First-principles data

| Compound | Symmetry | Functional | λe-ph |
|---|---|---|---|
| Zr2NiAl3 | R-3m | linear response in PBEsol | 0.41 |